DFT results

HSE06 gives a Hf dopant on a Sb site in tellurantimony (diantimony tritelluride) a distance between Hf and its nearest neighbor Te in the +1 charge state of 2.89 Å and a distance of the Hf atom from the lattice site, charge +1 of 0.21 Å. r²SCAN+rVV10 gives a Hf dopant on a Mo site in alpha-molybdenum(IV) telluride a distance between Hf and its nearest neighbor Te in the -1 charge state of 2.81 Å and a distance of the Hf atom from the lattice site, charge -1 of 0.02 Å. r²SCAN+rVV10 predicts that a Hf dopant on a Zn site in zinc telluride (ZnTe) in F$\bar{4}$3m, #216 has a distance between Hf and its nearest neighbor Te in the +1 charge state of 2.77 Å, a distance of the Hf atom from the lattice site, charge +1 of 0.06 Å, a distance between Hf and its nearest neighbor Zn in the -1 charge state of 2.65 Å, a distance of the Hf atom from the lattice site, charge -1 of 0.32 Å, a distance between Hf and its nearest neighbor Zn in the -2 charge state of 2.65 Å and a distance of the Hf atom from the lattice site, charge -2 of 0.64 Å.